RPA@r2SCAN gives MgK2ZnH4F2 (I4/mmm, #139) a formation energy of -1.2 eV per atom.
DFT-PBEsol gives Hg3MgS4 (P-43m, #215) a bulk modulus of 59 GPa.
PET-OMat-S (machine-learned potential) gives Y2RhNi (P4/mmm, #123) a lowest optical phonon at the zone centre (negative if imaginary) of 81.47 cm⁻¹.
SevenNet-0 (machine-learned potential) gives Ca2AlTaO6 (R-3) a formation energy of -3.1 eV per atom.